Computed values

Formula & Space group & Case & experiment & Theory & Remark & Result \\
\hline
Sr2TmTaO6 & P21/c & - & - & DFT-HSE06 & 4f levels left out & computed band gap 5.54 eV \\
orthorhombic Li$_{2}$HfO$_{3}$ & Cmmm, orthorhombic & - & - & DFT-r2SCAN & - & electronic permittivity by r2SCAN 3.54 \\
orthorhombic RbErZnSe$_{3}$(011) surface & Cmcm, orthorhombic & - & - & DFT-r2SCAN & - & surface energy 0.41 J/m² \\
rhombohedral ScInSe$_{2}$ & R-3m, rhombohedral & temperature: 600, bands: hse06, doping: 19 & - & r2SCAN's bands fitted to HSE06's (with spin-orbit coupling) & - & band gap of the bands used, in HSE06 with spin-orbit coupling, negative for an overlap 0.44 eV \\
orthorhombic Sc$_{6}$Co$_{2}$In & Immm, orthorhombic & - & - & DFT-r2SCAN & - & ratio of the second-greatest to the greatest of the three principal plasma energies 0.88; share of sunlight that a flat surface absorbs 44 %; transmittance of daylight through a film 10 nm thick 24 %; plasmonic quality −ε1/ε2 at 633 nm 0.03; reflectance at 633 nm 55 %; contrast of the reflectance between polarisations at 633 nm 6 points \\
cubic Mg$_{2}$ZrSn & Fm-3m, cubic & - & - & DFT-r2SCAN & - & ratio of the second-greatest to the greatest of the three principal plasma energies 1; share of sunlight that a flat surface absorbs 32 %; transmittance of daylight through a film 10 nm thick 30 %; plasmonic quality −ε1/ε2 at 633 nm 0.92; reflectance at 633 nm 71 %; contrast of the reflectance between polarisations at 633 nm 0 points \\
hexagonal VPtAl & P6$_{3}$/mmc, hexagonal & - & - & DFT-r2SCAN & - & magnetic moment 0.00 μB per atom \\
cubic Hf$_{3}$Ni$_{3}$Sb$_{4}$ & I-43d, cubic & - & - & r2SCAN+rVV10 & - & volume 18.3 Å³ per atom \\
zinc-blende BP(211) surface & F-43m, cubic & - & - & DFT-r2SCAN & may be polar & surface energy 2.45 J/m² \\
orthorhombic Sr$_{5}$Sb$_{2}$O$_{2}$ & Ima2, orthorhombic & - & - & HSE06 with independent particles & - & electronic permittivity by independent particles on HSE06's bands 6.05; absorption coefficient at 193 nm on HSE06's bands 90.68 per μm \\
monoclinic Cu$_{2}$ZnSiTeS$_{3}$ & Cm, monoclinic & - & - & a photodiode's simulation (drift-diffusion, with HSE06's gap and AMSET on r2SCAN's bands) & - & photodiode bandwidth 14.73 GHz; bandwidth-efficiency product 8.18 GHz; saturation current density 3709.8 A/cm² \\
rhombohedral Mg$_{3}$Rh$_{4}$Sb & R-3m, rhombohedral & - & - & DFT-r2SCAN & - & spin polarisation of the current, negative for the minority spin 0.00 %; lowest plasma frequency of any direction 3.99 eV; highest plasma frequency of any direction 4.02 eV; resistivity times mean free path 22.1 10⁻¹⁶ Ω m²; resistivity times mean free path, along the best axis 22.0 10⁻¹⁶ Ω m²; resistivity times mean free path, along the worst axis 22.2 10⁻¹⁶ Ω m² \\
RbSb & P212121 & - & band gap = 0.88 eV & DFT-r2SCAN & - & computed band gap 0.83 eV \\
cubic CuInAl$_{4}$S$_{8}$ & F-43m, cubic & - & - & DFT-HSE06 & - & computed least direct gap 1.86 eV \\
Tl2Mn3Te6 & C2/m & - & - & DFT-r2SCAN & - & largest atomic moment 4.03 μB; magnetisation 0.39 T; size of the spin polarisation at Fermi level 85 %; lead of parallel spins over the best other order 81 meV per magnetic atom \\
Cs2GeSe3 & C2/m & (20-1) surface & - & r2SCAN+rVV10 & - & surface energy 0.24 J/m² \\
orthorhombic Sc$_{6}$Ni$_{2}$Pd & Immm, orthorhombic & - & - & DFT-r2SCAN & - & density 4.73 g/cm³; energy above competing phases 21 meV/atom; cohesive energy 4.60 eV/atom; states at Fermi level 0.88 per eV per atom \\
tetragonal MgHg$_{4}$Te$_{5}$ & I-4m2, tetragonal & - & - & DFT-r2SCAN & - & electronic permittivity by r2SCAN 12.90 \\
triclinic MgTa$_{4}$VO$_{12}$ & P1, triclinic & - & - & Boltzmann equation in r2SCAN+U & - & share of the lattice thermal conductivity that is tunnelling between modes in r2SCAN+U at 300 K 4.71 %; mean width of the phonons, as a share of their frequency, in r2SCAN+U at 300 K 1.8 % \\
monoclinic CsIn$_{5}$S$_{8}$ & C2/m, monoclinic & - & - & r2SCAN+rVV10 & - & shear modulus 17 GPa; Young's modulus 45 GPa \\
Pr2ZnSb4 & P-4m2 & - & - & DFT-r2SCAN & 4f moments left out & magnetic moment 0.00 μB per atom \\
trigonal LaMg$_{2}$P$_{2}$ & P-3m1, trigonal & - & - & DFT-PBEsol & - & shear modulus 47 GPa; Young's modulus 115 GPa \\
monoclinic Ca$_{2}$InTaO$_{6}$ & P2$_{1}$/c, monoclinic & - & - & DFT-HSE06 & - & computed band gap 5.66 eV \\
rhombohedral Al$_{6}$C$_{3}$N$_{2}$ & R-3m, rhombohedral & - & - & DFT-r2SCAN & - & shear modulus 119 GPa; Young's modulus 292 GPa \\
SrCa3La2As2O12 & P1 & - & - & r2SCANh & - & computed least direct gap 5.71 eV; density 5.43 g/cm³; energy above competing phases 55 meV/atom \\
La3Mo2O10 & P1 & - & - & r2SCAN+U, with HSE06's ε∞ & - & highest vibration at Γ, with the longitudinal shift 856 cm⁻¹; largest principal refractive index 2.16 \\
rhombohedral Hf$_{4}$N$_{3}$ & R3m, rhombohedral & - & - & DFT-PBEsol & - & computed band gap 0.00 eV \\
KSbO3-type La$_{3}$Ir$_{3}$O$_{11}$ & - & - & - & DFT-r2SCAN & - & density 9.06 g/cm³; energy above competing phases -14 meV/atom; cohesive energy 5.99 eV/atom; states at Fermi level 0.24 per eV per atom \\
orthorhombic Sc$_{4}$BSe$_{3}$(010) surface & Cmmm, orthorhombic & - & - & DFT-r2SCAN & - & surface energy 0.75 J/m² \\
monoclinic SrGa$_{2}$As$_{2}$ & P2$_{1}$/c, monoclinic & - & SrGa2As2 (monoclinic, P2/m): density = 5.175 g/cm³ (200 K, X-ray density) & r2SCAN+rVV10 & - & density 5.24 g/cm³; energy above competing phases 33 meV/atom; cohesive energy 3.58 eV/atom \\
cubic Ir$_{6}$Al$_{2}$B(311) surface & Fm-3m, cubic & - & - & DFT-r2SCAN & - & work function 5.13 eV \\
tetragonal Fe$_{3}$CoAl$_{4}$ & I4/mmm, tetragonal & - & - & r2SCAN, for the best-conducting or the mean polarisation & above a zero of ε1 at 0.50 eV that is too damped to count & energy of the lowest plasmon for the best-conducting or the mean polarisation 19.10 eV \\